Relaxed structures from a DFT study of interstitial Cu at the Te core of the 30° Shockley partial in CdTe (F-43m)

They can include metastable forms and reference structures, such as a clean host or a free molecule. Learned potentials proposed many of the starting structures, and made any amorphous part.

The defect in the dipole's cell (Cd288CuTe288, charge +2, net moment 1 μB), relaxed in r2SCAN:
577
Lattice="24.8616 -22.7179 1.0841 23.4425 22.7179 -1.3517 0 0 18.5481" pbc="T T T"
Te 14.401 10.831 -0.659
Cd 33.163 11.816 -0.674
Te 30.502 10.859 -0.555
Te 19.798 7.049 -0.483
Te 27.875 7.071 -0.455
Cd 30.534 8.033 -0.532
Te 22.467 10.836 -0.486
Cd 17.087 11.771 -0.548
Cd 25.144 11.789 -0.49
Te 17.118 14.629 -0.548
Te 25.159 14.63 -0.465
Cd 19.81 15.561 -0.472
Cd 27.834 15.59 -0.512
Cd 27.95 4.241 -0.358
Cd 22.48 7.993 -0.446
Te 19.875 18.411 -0.391
Te 27.879 18.428 -0.427
Cd 22.568 19.376 -0.374
Te 30.865 -0.515 -0.134
Cd 25.498 0.459 -0.146
Cd 33.477 0.508 -0.136
Cd 31.095 -3.353 0.106
Te 33.912 -8.045 0.245
Te 36.616 -4.206 0.203
Cd 36.593 -7.089 0.326
Cd 14.978 -3.349 0.309
Cd 12.402 -7.226 0.57
Te 12.376 -4.419 0.63
Cd 39.325 -3.381 0.607
Te 9.709 -8.084 0.726
Cd 7.111 -3.327 0.844
Te 39.593 -0.504 0.91
Te 47.595 -0.497 0.851
Cd 44.945 0.472 0.914
Te 7.24 -0.486 0.994
Cd 4.594 0.505 1.069
Te 4.897 3.326 1.338
Cd 39.955 4.369 1.322
Cd 7.611 4.248 1.382
Te 39.931 7.172 1.402
Te 7.67 7.092 1.464
Cd 37.229 0.753 1.567
Te 37.253 3.508 1.638
Cd 10.386 7.961 1.606
Cd 34.534 8.103 1.625
Te 34.528 10.915 1.637
Cd 13.063 11.8 1.648
Te 13.129 3.202 1.684
Cd 15.797 4.206 1.839
Te 15.764 7.054 1.751
Te 31.894 7.099 1.784
Cd 18.45 7.992 1.832
Te 18.44 10.842 1.778
Te 26.484 10.843 1.828
Cd 21.124 11.78 1.83
Cd 29.154 11.792 1.77
Te 21.147 14.626 1.846
Te 29.144 14.623 1.803
Te 21.243 3.29 1.937
Cd 31.931 4.279 1.869
Te 23.845 7.062 1.877
Cd 26.517 8.008 1.861
Cd 23.829 15.579 1.856
Te 23.885 18.422 1.939
Cd 26.563 19.396 1.9
Te 29.302 3.282 1.966
Cd 23.921 4.226 1.97
Te 18.758 -0.489 2.124
Cd 21.435 0.461 2.128
Te 26.855 -0.499 2.178
Te 34.862 -0.504 2.194
Cd 13.551 0.419 2.246
Cd 29.508 0.458 2.168
Cd 24.406 -18.443 2.443
Te 24.371 -4.261 2.368
Te 32.49 -4.269 2.439
Cd 18.994 -3.311 2.411
Cd 27.045 -3.332 2.365
Te 21.723 -19.418 2.512
Te 24.474 -15.608 2.527
Cd 27.158 -14.658 2.505
Te 27.177 -11.817 2.523
Cd 29.861 -10.886 2.546
Te 21.779 -8.03 2.528
Te 29.848 -8.039 2.493
Cd 24.454 -7.096 2.476
Cd 35.179 -3.371 2.485
Cd 19.175 -14.619 2.618
Te 35.25 -11.889 2.641
Cd 21.822 -10.861 2.562
Cd 32.535 -7.129 2.552
Te 16.352 -4.3 2.59
Te 19.143 -11.799 2.655
Te 37.94 -8.049 2.658
Cd 16.412 -7.127 2.655
Cd 13.774 -10.908 2.835
Te 13.756 -8.092 2.887
Cd 40.638 -7.149 2.851
Te 40.694 -4.284 2.924
Cd 11.039 -3.46 2.932
Cd 43.409 -3.363 3.014
Cd 8.371 -7.159 3.058
Te 11.068 -0.648 3.146
Te 8.364 -4.335 3.154
Te 43.599 -0.515 3.224
Cd 40.985 0.513 3.234
Cd 8.51 0.529 3.325
Te 3.273 -0.479 3.384
Cd 0.619 0.483 3.446
Te 41.19 3.315 3.624
Te 8.965 3.311 3.712
Cd 38.592 8.097 3.736
Te 35.903 7.202 3.935
Cd 11.723 4.13 3.952
Cd 35.857 4.406 3.971
Te 11.716 7.001 3.95
Te 14.402 10.845 3.981
Cd 33.173 11.831 3.966
Cd 14.394 7.982 4.058
Cd 30.537 8.038 4.106
Te 30.511 10.865 4.082
Cd 17.09 11.778 4.091
Cd 25.153 11.798 4.149
Te 17.119 14.635 4.089
Cd 27.832 15.597 4.128
Te 17.225 3.293 4.174
Te 33.283 3.314 4.195
Te 19.823 7.079 4.16
Te 27.88 7.073 4.18
Cd 22.505 8.012 4.194
Te 22.476 10.852 4.152
Te 25.159 14.637 4.173
Cd 19.812 15.564 4.166
Te 19.875 18.414 4.247
Te 27.867 18.435 4.213
Te 25.293 3.289 4.297
Cd 19.901 4.241 4.254
Cd 27.951 4.243 4.276
Cd 22.568 19.378 4.266
Te 22.822 -0.482 4.453
Te 30.864 -0.512 4.501
Cd 17.555 0.477 4.503
Cd 25.488 0.46 4.473
Cd 33.477 0.51 4.501
Te 14.926 -0.524 4.578
Cd 28.412 -18.441 4.74
Te 20.346 -4.254 4.731
Te 28.414 -4.266 4.695
Cd 31.094 -3.35 4.74
Cd 23.013 -3.311 4.675
Te 25.721 -19.404 4.757
Cd 20.432 -18.434 4.838
Te 28.493 -15.601 4.821
Cd 25.833 -10.875 4.84
Te 25.804 -8.035 4.797
Cd 20.431 -7.087 4.845
Cd 28.484 -7.109 4.804
Te 36.617 -4.206 4.839
Te 20.473 -15.606 4.928
Cd 31.186 -14.669 4.859
Cd 23.153 -14.65 4.85
Te 23.153 -11.815 4.877
Te 31.215 -11.821 4.866
Cd 33.912 -10.914 4.947
Te 33.913 -8.048 4.879
Cd 15.01 -3.346 4.904
Cd 17.803 -10.869 4.984
Te 17.766 -8.045 4.97
Cd 36.593 -7.089 4.959
Te 15.127 -11.807 5.147
Cd 12.413 -7.168 5.218
Cd 39.327 -3.381 5.244
Te 12.384 -4.349 5.258
Te 9.726 -8.067 5.365
Cd 7.097 -3.314 5.487
Te 39.597 -0.504 5.549
Te 47.594 -0.496 5.495
Cu 11.184 -0.65 5.595
Te 7.21 -0.472 5.638
Cd 44.944 0.472 5.553
Cd 4.568 0.507 5.721
Te 4.885 3.331 5.974
Cd 7.593 4.269 6.014
Cd 39.957 4.367 5.961
Te 39.936 7.17 6.041
Te 7.661 7.111 6.101
Cd 37.233 0.753 6.206
Te 13.148 3.258 6.322
Te 37.255 3.508 6.276
Cd 10.375 7.985 6.253
Cd 34.537 8.112 6.263
Te 34.533 10.925 6.277
Cd 13.063 11.813 6.286
Te 15.774 7.066 6.39
Te 31.898 7.106 6.422
Te 18.445 10.854 6.416
Cd 29.168 11.809 6.406
Te 29.159 14.641 6.438
Cd 15.84 4.217 6.472
Cd 31.932 4.285 6.506
Te 23.866 7.081 6.517
Cd 18.458 8.007 6.47
Cd 26.537 8.024 6.499
Te 26.499 10.858 6.465
Cd 21.131 11.788 6.469
Te 21.15 14.634 6.485
Cd 23.832 15.585 6.497
Cd 26.564 19.4 6.545
Te 21.284 3.307 6.584
Te 29.304 3.287 6.603
Cd 23.953 4.247 6.612
Te 23.886 18.427 6.58
Te 18.894 -0.48 6.82
Te 26.848 -0.492 6.806
Te 34.863 -0.502 6.831
Cd 13.498 0.471 6.794
Cd 21.543 0.482 6.791
Cd 29.503 0.461 6.801
Te 24.37 -4.255 7
Cd 27.044 -3.325 7.001
Te 21.719 -19.417 7.149
Cd 24.401 -18.441 7.078
Cd 27.156 -14.654 7.14
Te 29.848 -8.035 7.128
Cd 24.455 -7.091 7.112
Te 32.489 -4.264 7.074
Cd 35.179 -3.369 7.121
Cd 19.013 -3.31 7.053
Te 24.473 -15.606 7.163
Te 27.176 -11.813 7.159
Cd 21.826 -10.857 7.199
Cd 29.861 -10.882 7.178
Te 21.78 -8.026 7.163
Cd 32.535 -7.124 7.182
Te 16.363 -4.284 7.212
Cd 19.179 -14.621 7.257
Te 35.248 -11.87 7.28
Te 19.149 -11.801 7.296
Te 37.942 -8.038 7.295
Cd 16.42 -7.11 7.291
Cd 13.773 -10.879 7.474
Te 13.757 -8.06 7.532
Cd 40.641 -7.143 7.49
Te 40.698 -4.279 7.563
Cd 11.055 -3.385 7.576
Cd 8.385 -7.13 7.691
Cd 43.413 -3.359 7.654
Te 8.387 -4.303 7.784
Te 43.607 -0.512 7.869
Cd 8.526 0.545 7.942
Cd 40.991 0.512 7.874
Te 11.11 -0.589 8.036
Te 3.268 -0.476 8.043
Cd 0.614 0.485 8.093
Te 8.963 3.333 8.334
Te 41.194 3.315 8.262
Cd 38.592 8.103 8.369
Cd 11.724 4.14 8.602
Cd 35.856 4.409 8.607
Te 11.715 7.015 8.583
Te 35.904 7.206 8.572
Te 14.405 10.855 8.616
Cd 33.179 11.852 8.604
Cd 14.394 7.994 8.693
Cd 30.546 8.053 8.745
Te 30.519 10.88 8.72
Cd 17.093 11.786 8.729
Te 17.123 14.643 8.728
Te 17.244 3.304 8.813
Te 33.283 3.317 8.832
Te 19.834 7.089 8.795
Te 27.89 7.085 8.821
Cd 22.514 8.022 8.831
Te 22.485 10.862 8.789
Cd 25.162 11.808 8.786
Te 25.171 14.647 8.81
Cd 19.816 15.57 8.806
Cd 27.845 15.608 8.766
Te 25.309 3.298 8.941
Cd 19.92 4.25 8.89
Cd 27.964 4.255 8.917
Te 19.882 18.42 8.888
Te 27.89 18.446 8.85
Cd 22.575 19.383 8.91
Te 14.953 -0.522 9.089
Te 22.868 -0.478 9.127
Te 30.859 -0.511 9.137
Cd 17.574 0.49 9.134
Cd 25.525 0.47 9.127
Cd 33.472 0.512 9.136
Te 28.412 -4.264 9.331
Cd 23.025 -3.31 9.316
Te 25.715 -19.401 9.392
Cd 28.403 -18.435 9.373
Te 25.805 -8.033 9.435
Cd 28.485 -7.108 9.442
Te 20.36 -4.254 9.375
Cd 31.093 -3.349 9.378
Cd 20.436 -18.434 9.479
Te 28.488 -15.596 9.458
Cd 31.176 -14.655 9.495
Cd 23.158 -14.649 9.49
Te 23.157 -11.813 9.515
Te 31.212 -11.808 9.502
Cd 25.837 -10.873 9.48
Te 33.911 -8.029 9.514
Cd 20.437 -7.086 9.485
Te 36.617 -4.201 9.476
Cd 15.012 -3.336 9.528
Te 20.477 -15.605 9.568
Cd 17.806 -10.863 9.621
Cd 33.905 -10.89 9.579
Te 17.77 -8.039 9.605
Cd 36.595 -7.082 9.598
Te 15.129 -11.801 9.777
Cd 12.412 -7.113 9.861
Te 12.377 -4.295 9.914
Cd 39.328 -3.378 9.881
Te 9.735 -8.045 9.999
Cd 7.118 -3.293 10.123
Te 39.593 -0.502 10.184
Te 47.611 -0.492 10.152
Cd 44.958 0.472 10.199
Te 7.241 -0.452 10.279
Cd 4.592 0.508 10.367
Te 4.88 3.336 10.604
Cd 7.582 4.281 10.632
Cd 39.958 4.368 10.595
Te 7.655 7.123 10.732
Te 39.936 7.171 10.673
Cd 37.228 0.754 10.84
Te 13.147 3.244 10.945
Te 37.255 3.509 10.911
Cd 10.357 8.024 10.862
Cd 34.539 8.118 10.899
Te 34.534 10.932 10.913
Cd 13.067 11.817 10.925
Te 15.776 7.078 11.021
Cd 29.175 11.826 11.043
Cd 15.817 4.23 11.085
Cd 31.935 4.289 11.144
Te 31.9 7.11 11.061
Cd 18.463 8.011 11.102
Cd 26.538 8.033 11.138
Te 18.45 10.859 11.053
Te 26.507 10.868 11.104
Cd 21.135 11.793 11.105
Te 21.159 14.64 11.123
Te 29.179 14.66 11.075
Cd 23.842 15.59 11.134
Te 21.285 3.309 11.225
Te 29.307 3.289 11.244
Te 23.868 7.086 11.156
Te 23.906 18.433 11.219
Cd 26.586 19.407 11.184
Cd 13.607 0.427 11.339
Cd 23.955 4.25 11.25
Cd 21.529 0.482 11.434
Cd 29.512 0.463 11.446
Te 18.879 -0.477 11.468
Te 26.859 -0.492 11.463
Te 34.86 -0.502 11.466
Te 24.373 -4.254 11.645
Cd 27.047 -3.326 11.642
Cd 24.408 -18.442 11.722
Te 32.488 -4.265 11.711
Cd 19.013 -3.308 11.689
Te 21.725 -19.417 11.789
Te 24.478 -15.607 11.804
Cd 27.163 -14.657 11.786
Te 27.18 -11.815 11.799
Cd 21.827 -10.857 11.837
Cd 29.865 -10.884 11.823
Te 21.782 -8.026 11.804
Te 29.849 -8.036 11.768
Cd 24.457 -7.091 11.752
Cd 32.536 -7.125 11.827
Te 16.365 -4.276 11.841
Cd 35.178 -3.369 11.758
Cd 19.179 -14.617 11.894
Te 19.148 -11.796 11.934
Te 35.244 -11.839 11.91
Te 37.943 -8.034 11.933
Cd 16.425 -7.099 11.925
Cd 13.775 -10.876 12.102
Cd 40.642 -7.141 12.128
Te 13.763 -8.057 12.152
Te 40.697 -4.277 12.2
Cd 8.404 -7.093 12.325
Cd 43.411 -3.36 12.291
Cd 11.102 -3.287 12.272
Te 8.435 -4.263 12.416
Te 11.171 -0.47 12.518
Te 43.599 -0.512 12.501
Cd 40.985 0.515 12.508
Cd 8.558 0.571 12.581
Te 3.324 -0.471 12.708
Cd 0.66 0.481 12.745
Te 41.192 3.317 12.899
Te 8.956 3.364 12.953
Cd 38.595 8.099 13.002
Cd 11.705 4.236 13.181
Cd 35.857 4.409 13.243
Te 11.704 7.082 13.194
Te 35.906 7.205 13.206
Cd 33.176 11.852 13.24
Cd 14.402 7.996 13.33
Te 14.408 10.857 13.255
Te 17.229 3.311 13.429
Te 19.825 7.09 13.433
Cd 30.542 8.051 13.381
Te 22.483 10.861 13.427
Te 30.516 10.879 13.357
Cd 17.096 11.784 13.368
Cd 25.161 11.809 13.423
Te 17.124 14.64 13.365
Te 25.177 14.649 13.448
Cd 19.817 15.567 13.442
Cd 27.853 15.612 13.402
Te 33.285 3.315 13.469
Cd 19.907 4.253 13.523
Te 27.885 7.082 13.458
Cd 22.507 8.021 13.469
Te 19.88 18.416 13.523
Te 27.912 18.451 13.489
Cd 22.574 19.378 13.541
Te 25.3 3.294 13.583
Cd 27.957 4.251 13.556
Te 14.94 -0.503 13.754
Te 22.842 -0.479 13.779
Te 30.865 -0.512 13.778
Cd 17.558 0.51 13.776
Cd 25.504 0.465 13.77
Cd 33.478 0.511 13.776
Te 25.729 -19.402 14.034
Cd 28.421 -18.443 14.02
Te 20.35 -4.254 14.017
Te 28.415 -4.266 13.971
Cd 31.096 -3.351 14.017
Cd 23.017 -3.311 13.958
Cd 20.435 -18.433 14.115
Te 28.498 -15.603 14.102
Cd 31.191 -14.669 14.148
Cd 23.156 -14.649 14.127
Te 31.216 -11.82 14.147
Cd 25.836 -10.875 14.116
Te 25.806 -8.035 14.073
Cd 20.432 -7.086 14.123
Cd 28.486 -7.11 14.08
Te 36.615 -4.203 14.113
Te 20.475 -15.605 14.204
Te 23.156 -11.814 14.152
Cd 33.91 -10.905 14.234
Te 17.763 -8.03 14.246
Te 33.912 -8.04 14.157
Cd 36.593 -7.085 14.237
Cd 15.031 -3.3 14.16
Cd 17.803 -10.855 14.258
Te 15.131 -11.805 14.404
Cd 12.414 -7.138 14.482
Te 12.412 -4.319 14.543
Cd 39.326 -3.379 14.519
Te 9.732 -8.044 14.634
Cd 7.145 -3.293 14.753
Te 39.593 -0.502 14.82
Te 47.596 -0.496 14.77
Cd 44.947 0.475 14.828
Cd 12.505 0.373 14.943
Te 7.374 -0.457 14.962
Cd 4.696 0.489 15.031
Te 4.907 3.324 15.249
Cd 39.956 4.369 15.233
Cd 7.613 4.255 15.289
Te 39.934 7.171 15.31
Te 7.672 7.099 15.386
Cd 37.23 0.754 15.478
Te 13.03 3.183 15.477
Te 37.254 3.509 15.548
Cd 10.382 7.979 15.542
Cd 34.536 8.109 15.533
Te 34.531 10.922 15.545
Cd 13.063 11.809 15.563
Cd 15.737 4.126 15.693
Te 15.737 7 15.653
Te 31.897 7.103 15.695
Cd 18.417 7.967 15.74
Te 18.433 10.824 15.69
Te 26.499 10.859 15.74
Cd 21.116 11.771 15.743
Cd 29.168 11.819 15.68
Te 29.175 14.652 15.713
Cd 31.932 4.282 15.78
Te 23.856 7.074 15.792
Cd 26.527 8.023 15.774
Te 21.148 14.62 15.759
Cd 23.83 15.577 15.768
Cd 26.573 19.392 15.812
Te 21.258 3.297 15.862
Te 29.304 3.284 15.88
Cd 23.932 4.237 15.888
Te 23.893 18.42 15.851
Te 18.82 -0.492 16.118
Te 26.855 -0.497 16.097
Te 34.863 -0.504 16.105
Cd 21.482 0.471 16.085
Cd 29.508 0.459 16.082
Te 24.373 -4.26 16.28
Te 32.49 -4.268 16.35
Cd 18.989 -3.328 16.33
Cd 27.046 -3.33 16.279
Te 21.725 -19.416 16.425
Cd 24.41 -18.444 16.357
Te 24.476 -15.608 16.44
Cd 27.16 -14.658 16.419
Te 27.178 -11.817 16.436
Te 21.779 -8.028 16.441
Te 29.849 -8.04 16.405
Cd 24.455 -7.096 16.388
Cd 35.179 -3.371 16.396
Cd 19.177 -14.618 16.529
Cd 21.824 -10.859 16.473
Cd 29.864 -10.887 16.46
Cd 32.536 -7.127 16.465
Te 16.332 -4.262 16.504
Te 35.249 -11.873 16.562
Te 19.146 -11.797 16.568
Te 37.941 -8.041 16.571
Cd 16.413 -7.084 16.565
Cd 13.777 -10.897 16.733
Te 13.762 -8.081 16.777
Cd 40.639 -7.145 16.764
Te 40.695 -4.281 16.836
Cd 11.121 -3.353 16.881
Cd 43.409 -3.361 16.925
Cd 8.404 -7.104 16.966
Te 8.438 -4.273 17.06
Te 43.597 -0.513 17.135
Cd 40.984 0.514 17.145
Te 11.408 -0.579 17.31
Te 3.286 -0.483 17.296
Cd 8.716 0.473 17.325
Cd 0.63 0.486 17.357
Te 41.19 3.317 17.536
Te 8.973 3.29 17.616
Cd 38.592 8.097 17.642
Cd 11.73 4.071 17.832
Te 35.903 7.202 17.843
Cd 35.855 4.406 17.88
Te 11.724 6.959 17.855
Cd 14.391 7.967 17.959
Te 17.148 3.271 18.066
Te 33.283 3.313 18.105
Te 25.292 3.286 18.215
Cd 19.845 4.204 18.154
Cd 17.338 0.45 18.345
Te 14.647 -0.587 18.425
Te 22.836 -0.491 18.402
Te 28.415 -4.269 18.607
Cd 23.015 -3.322 18.59
Te 25.73 -19.402 18.669
Cd 28.423 -18.445 18.652
Te 28.495 -15.605 18.735
Te 25.805 -8.037 18.709
Cd 28.485 -7.112 18.716
Te 20.348 -4.26 18.651
Cd 20.433 -18.434 18.751
Te 20.473 -15.605 18.84
Cd 23.154 -14.65 18.762
Cd 31.187 -14.67 18.78
Te 23.154 -11.816 18.788
Te 31.215 -11.822 18.783
Cd 25.834 -10.876 18.753
Cd 20.429 -7.092 18.761
Cd 17.8 -10.863 18.891
Cd 33.91 -10.908 18.868
Te 17.759 -8.038 18.875
Te 15.125 -11.807 19.046
